First-principles data

single Pd atom on free-standing graphene with a six-atom vacancy (one ring removed) whose 6 edge atoms are substituted by N, at its landing site; r2SCAN+rVV10 (remark: the spin state depends on the k-mesh); Pd magnetic moment (Hirshfeld): 0.80 Bohr magnetons; total spin moment M_tot: 1.03 Bohr magnetons
Pd single atom + V_S(top) in free-standing 1T-ZrS2 monolayer, at the first-order saddle point of the penetration path; r2SCAN+rVV10 (remark: the spin state depends on the k-mesh); Pd magnetic moment (Hirshfeld): 0.00 Bohr magnetons; total spin moment M_tot: 0 Bohr magnetons